Within a collision-limit estimate on r2SCAN-D4//PBE0-D3(BJ), the gas-phase reaction BMe2(NMe2) → BMe(NMe2) + Me (remark: not checked against measurements) is found to have a log10 of an upper bound on the high-pressure rate constant in s⁻¹ (200 °C) of -24.3, a log10 of an upper bound on the high-pressure rate constant in s⁻¹ (300 °C) of -16.8 and a log10 of an upper bound on the high-pressure rate constant in s⁻¹ (400 °C) of -11.5.

the gas-phase reaction GaH2(NMe2) → GaH2 + NMe2 was studied in a collision-limit estimate on ωB97M-V//PBE0-D3(BJ) (remark: not checked against measurements), where its log10 of an upper bound on the high-pressure rate constant in s⁻¹ (200 °C) equals -17.7, its log10 of an upper bound on the high-pressure rate constant in s⁻¹ (300 °C) equals -11.4 and its log10 of an upper bound on the high-pressure rate constant in s⁻¹ (400 °C) equals -6.9.

Within a collision-limit estimate on r2SCAN-D4//PBE0-D3(BJ), the gas-phase reaction V(NtBu)(NEt2)3 → V(NtBu)(NEt2)2 + NEt2 (remark: not checked against measurements) is found to have a log10 of an upper bound on the high-pressure rate constant in s⁻¹ (200 °C) of -9.2, a log10 of an upper bound on the high-pressure rate constant in s⁻¹ (300 °C) of -3.8 and a log10 of an upper bound on the high-pressure rate constant in s⁻¹ (400 °C) of -0.1.

Within a collision-limit estimate on ωB97M-V//PBE0-D3(BJ), the gas-phase reaction Mg(acnac)2 → Mg(acnac) + acnac (acnac: 4-methylamino-3-penten-2-onato) (remark: not checked against measurements) is found to have a log10 of an upper bound on the high-pressure rate constant in s⁻¹ (200 °C) of -34.4, a log10 of an upper bound on the high-pressure rate constant in s⁻¹ (300 °C) of -24.7 and a log10 of an upper bound on the high-pressure rate constant in s⁻¹ (400 °C) of -18.0.

Within a collision-limit estimate on ωB97M-V//PBE0-D3(BJ), the gas-phase reaction CoBr3 → CoBr2 + Br (remark: not checked against measurements; unsure, as CCSD(T) disagrees) is found to have a log10 of an upper bound on the high-pressure rate constant in s⁻¹ (200 °C) of 5.2, a log10 of an upper bound on the high-pressure rate constant in s⁻¹ (300 °C) of 7.0 and a log10 of an upper bound on the high-pressure rate constant in s⁻¹ (400 °C) of 8.3.

the gas-phase reaction BaMe2 → BaMe + Me was studied in a collision-limit estimate on PBE0-D3(BJ) (remark: not checked against measurements), where its log10 of an upper bound on the high-pressure rate constant in s⁻¹ (200 °C) equals -4.9, its log10 of an upper bound on the high-pressure rate constant in s⁻¹ (300 °C) equals -1.2 and its log10 of an upper bound on the high-pressure rate constant in s⁻¹ (400 °C) equals 1.4.

Within a collision-limit estimate on ωB97M-V//PBE0-D3(BJ), the gas-phase reaction GaMe2(NCO) → GaMe2 + NCO (remark: not checked against measurements) is found to have a log10 of an upper bound on the high-pressure rate constant in s⁻¹ (200 °C) of -31.7, a log10 of an upper bound on the high-pressure rate constant in s⁻¹ (300 °C) of -22.9 and a log10 of an upper bound on the high-pressure rate constant in s⁻¹ (400 °C) of -16.8.

Within a collision-limit estimate on PBE0-D3(BJ), the gas-phase reaction Ga(CH2tBu)Cl2 → GaCl2 + CH2tBu (remark: not checked against measurements) is found to have a log10 of an upper bound on the high-pressure rate constant in s⁻¹ (200 °C) of -12.6, a log10 of an upper bound on the high-pressure rate constant in s⁻¹ (300 °C) of -6.8 and a log10 of an upper bound on the high-pressure rate constant in s⁻¹ (400 °C) of -2.8.

Within a collision-limit estimate on ωB97M(2)//PBE0-D3(BJ), the gas-phase reaction [Cd(OEt)2]2 → 2 Cd(OEt)2 (remark: not checked against measurements) is found to have a log10 of an upper bound on the high-pressure rate constant in s⁻¹ (200 °C) of 0.9, a log10 of an upper bound on the high-pressure rate constant in s⁻¹ (300 °C) of 4.1 and a log10 of an upper bound on the high-pressure rate constant in s⁻¹ (400 °C) of 6.3.

the gas-phase reaction IrCl(CO)2 → IrCl(CO) + CO was studied in a collision-limit estimate on ωB97M(2)//PBE0-D3(BJ) (remark: not checked against measurements; spin-orbit coupling is treated only roughly), where its log10 of an upper bound on the high-pressure rate constant in s⁻¹ (200 °C) equals -11.9, its log10 of an upper bound on the high-pressure rate constant in s⁻¹ (300 °C) equals -6.8 and its log10 of an upper bound on the high-pressure rate constant in s⁻¹ (400 °C) equals -3.2.

Within a collision-limit estimate on r2SCAN-D4//PBE0-D3(BJ), the gas-phase reaction ZnHF → ZnF + H (remark: not checked against measurements) is found to have a log10 of an upper bound on the high-pressure rate constant in s⁻¹ (200 °C) of -20.4, a log10 of an upper bound on the high-pressure rate constant in s⁻¹ (300 °C) of -14.0 and a log10 of an upper bound on the high-pressure rate constant in s⁻¹ (400 °C) of -9.4.

Within a collision-limit estimate on PBE0-D3(BJ), the gas-phase reaction Si(CH2SiMe3)(NMe2)3 → Si(NMe2)3 + CH2SiMe3 (remark: not checked against measurements) is found to have a log10 of an upper bound on the high-pressure rate constant in s⁻¹ (200 °C) of -19.0, a log10 of an upper bound on the high-pressure rate constant in s⁻¹ (300 °C) of -11.8 and a log10 of an upper bound on the high-pressure rate constant in s⁻¹ (400 °C) of -6.8.

Within a collision-limit estimate on r2SCAN-D4//PBE0-D3(BJ), the gas-phase reaction GaMe → Ga + Me (remark: not checked against measurements) is found to have a log10 of an upper bound on the high-pressure rate constant in s⁻¹ (200 °C) of -11.1, a log10 of an upper bound on the high-pressure rate constant in s⁻¹ (300 °C) of -6.4 and a log10 of an upper bound on the high-pressure rate constant in s⁻¹ (400 °C) of -3.1.

Within a collision-limit estimate on PBE0-D3(BJ), the gas-phase reaction ZnCl(OH) → ZnCl + OH (remark: not checked against measurements) is found to have a log10 of an upper bound on the high-pressure rate constant in s⁻¹ (200 °C) of -25.6, a log10 of an upper bound on the high-pressure rate constant in s⁻¹ (300 °C) of -18.1 and a log10 of an upper bound on the high-pressure rate constant in s⁻¹ (400 °C) of -12.9.

the gas-phase reaction ZrCl3(OtBu) → ZrCl2(OtBu) + Cl was studied in a collision-limit estimate on r2SCAN-D4//PBE0-D3(BJ) (remark: not checked against measurements), where its log10 of an upper bound on the high-pressure rate constant in s⁻¹ (200 °C) equals -36.8, its log10 of an upper bound on the high-pressure rate constant in s⁻¹ (300 °C) equals -27.4 and its log10 of an upper bound on the high-pressure rate constant in s⁻¹ (400 °C) equals -20.8.

Within a collision-limit estimate on ωB97M(2)//PBE0-D3(BJ), the gas-phase reaction SeH(hmds) → SeH + hmds (hmds: bis(trimethylsilyl)amido) (remark: not checked against measurements) is found to have a log10 of an upper bound on the high-pressure rate constant in s⁻¹ (200 °C) of -10.2, a log10 of an upper bound on the high-pressure rate constant in s⁻¹ (300 °C) of -5.2 and a log10 of an upper bound on the high-pressure rate constant in s⁻¹ (400 °C) of -1.7.

Within a collision-limit estimate on ωB97M-V//PBE0-D3(BJ), the gas-phase reaction CoCp(CO)(thf) → CoCp(thf) + CO (thf: tetrahydrofuran) (remark: not checked against measurements; the functionals disagree widely; a ground state's spin is unsure) is found to have a log10 of an upper bound on the high-pressure rate constant in s⁻¹ (200 °C) of 5.3, a log10 of an upper bound on the high-pressure rate constant in s⁻¹ (300 °C) of 7.5 and a log10 of an upper bound on the high-pressure rate constant in s⁻¹ (400 °C) of 9.1.

Within a collision-limit estimate on ωB97M(2)//PBE0-D3(BJ), the gas-phase reaction AlCl(OH)2 → AlCl(OH) + OH (remark: not checked against measurements) is found to have a log10 of an upper bound on the high-pressure rate constant in s⁻¹ (200 °C) of -40.6, a log10 of an upper bound on the high-pressure rate constant in s⁻¹ (300 °C) of -30.4 and a log10 of an upper bound on the high-pressure rate constant in s⁻¹ (400 °C) of -23.3.

Within a collision-limit estimate on r2SCAN-D4//PBE0-D3(BJ), the gas-phase reaction GaH2Cl → GaH2 + Cl (remark: not checked against measurements) is found to have a log10 of an upper bound on the high-pressure rate constant in s⁻¹ (200 °C) of -32.4, a log10 of an upper bound on the high-pressure rate constant in s⁻¹ (300 °C) of -23.9 and a log10 of an upper bound on the high-pressure rate constant in s⁻¹ (400 °C) of -18.0.

Within a collision-limit estimate on PBE0-D3(BJ), the gas-phase reaction Zr(vinyl)(OMe)3 → Zr(OMe)3 + vinyl (remark: not checked against measurements) is found to have a log10 of an upper bound on the high-pressure rate constant in s⁻¹ (200 °C) of -16.1, a log10 of an upper bound on the high-pressure rate constant in s⁻¹ (300 °C) of -9.9 and a log10 of an upper bound on the high-pressure rate constant in s⁻¹ (400 °C) of -5.5.

the gas-phase reaction PH2(SH) → PH2 + SH was studied in a collision-limit estimate on ωB97M-V//PBE0-D3(BJ) (remark: not checked against measurements), where its log10 of an upper bound on the high-pressure rate constant in s⁻¹ (200 °C) equals -13.8, its log10 of an upper bound on the high-pressure rate constant in s⁻¹ (300 °C) equals -8.4 and its log10 of an upper bound on the high-pressure rate constant in s⁻¹ (400 °C) equals -4.6.

the gas-phase reaction SiMe2(OH)2 → SiMe2(OH) + OH was studied in a collision-limit estimate on PBE0-D3(BJ) (remark: not checked against measurements), where its log10 of an upper bound on the high-pressure rate constant in s⁻¹ (200 °C) equals -40.4, its log10 of an upper bound on the high-pressure rate constant in s⁻¹ (300 °C) equals -30.1 and its log10 of an upper bound on the high-pressure rate constant in s⁻¹ (400 °C) equals -22.9.

Within a collision-limit estimate on ωB97M(2)//PBE0-D3(BJ), the gas-phase reaction SiCl(NMe2)3 → SiCl(NMe2)2 + NMe2 (remark: not checked against measurements) is found to have a log10 of an upper bound on the high-pressure rate constant in s⁻¹ (200 °C) of -26.0, a log10 of an upper bound on the high-pressure rate constant in s⁻¹ (300 °C) of -17.9 and a log10 of an upper bound on the high-pressure rate constant in s⁻¹ (400 °C) of -12.3.

Within a collision-limit estimate on ωB97M(2)//PBE0-D3(BJ), the gas-phase reaction AlMe2(OCH2CF3) → AlMe2 + OCH2CF3 (remark: not checked against measurements) is found to have a log10 of an upper bound on the high-pressure rate constant in s⁻¹ (200 °C) of -37.1, a log10 of an upper bound on the high-pressure rate constant in s⁻¹ (300 °C) of -27.2 and a log10 of an upper bound on the high-pressure rate constant in s⁻¹ (400 °C) of -20.3.

the gas-phase reaction Hf(NMe2)3(SH) → Hf(NMe2)3 + SH was studied in a collision-limit estimate on PBE0-D3(BJ) (remark: not checked against measurements), where its log10 of an upper bound on the high-pressure rate constant in s⁻¹ (200 °C) equals -28.5, its log10 of an upper bound on the high-pressure rate constant in s⁻¹ (300 °C) equals -20.5 and its log10 of an upper bound on the high-pressure rate constant in s⁻¹ (400 °C) equals -14.8.

the gas-phase reaction ReO3Cl → ReO3 + Cl was studied in a collision-limit estimate on ωB97M-V//PBE0-D3(BJ) (remark: not checked against measurements), where its log10 of an upper bound on the high-pressure rate constant in s⁻¹ (200 °C) equals -26.2, its log10 of an upper bound on the high-pressure rate constant in s⁻¹ (300 °C) equals -18.6 and its log10 of an upper bound on the high-pressure rate constant in s⁻¹ (400 °C) equals -13.3.

the gas-phase reaction Pt(OAc)2 → Pt(OAc) + OAc was studied in a collision-limit estimate on PBE0-D3(BJ) (remark: not checked against measurements), where its log10 of an upper bound on the high-pressure rate constant in s⁻¹ (200 °C) equals -28.0, its log10 of an upper bound on the high-pressure rate constant in s⁻¹ (300 °C) equals -19.4 and its log10 of an upper bound on the high-pressure rate constant in s⁻¹ (400 °C) equals -13.3.

Within a collision-limit estimate on ωB97M(2)//PBE0-D3(BJ), the gas-phase reaction Ag(hfac)(CO) → Ag(hfac) + CO (hfac: hexafluoroacetylacetonato) (remark: not checked against measurements) is found to have a log10 of an upper bound on the high-pressure rate constant in s⁻¹ (200 °C) of 6.7, a log10 of an upper bound on the high-pressure rate constant in s⁻¹ (300 °C) of 8.5 and a log10 of an upper bound on the high-pressure rate constant in s⁻¹ (400 °C) of 9.9.

Within a collision-limit estimate on ωB97M(2)//PBE0-D3(BJ), the gas-phase reaction ZnClBr → ZnCl + Br (remark: not checked against measurements) is found to have a log10 of an upper bound on the high-pressure rate constant in s⁻¹ (200 °C) of -25.2, a log10 of an upper bound on the high-pressure rate constant in s⁻¹ (300 °C) of -17.9 and a log10 of an upper bound on the high-pressure rate constant in s⁻¹ (400 °C) of -12.8.

the gas-phase reaction Hf(iPr)(OMe)3 → Hf(OMe)3 + iPr was studied in a collision-limit estimate on ωB97M(2)//PBE0-D3(BJ) (remark: not checked against measurements), where its log10 of an upper bound on the high-pressure rate constant in s⁻¹ (200 °C) equals -10.2, its log10 of an upper bound on the high-pressure rate constant in s⁻¹ (300 °C) equals -4.7 and its log10 of an upper bound on the high-pressure rate constant in s⁻¹ (400 °C) equals -0.8.

Within a collision-limit estimate on CCSD(T)//PBE0-D3(BJ), the gas-phase reaction ZnF → Zn + F (remark: not checked against measurements) is found to have a log10 of an upper bound on the high-pressure rate constant in s⁻¹ (200 °C) of -16.7, a log10 of an upper bound on the high-pressure rate constant in s⁻¹ (300 °C) of -11.2 and a log10 of an upper bound on the high-pressure rate constant in s⁻¹ (400 °C) of -7.4.

Within a collision-limit estimate on CCSD(T)//PBE0-D3(BJ), the gas-phase reaction GaEt3(PMe3) → GaEt3 + PMe3 (remark: not checked against measurements) is found to have a log10 of an upper bound on the high-pressure rate constant in s⁻¹ (200 °C) of 10.0, a log10 of an upper bound on the high-pressure rate constant in s⁻¹ (300 °C) of 11.5 and a log10 of an upper bound on the high-pressure rate constant in s⁻¹ (400 °C) of 12.6.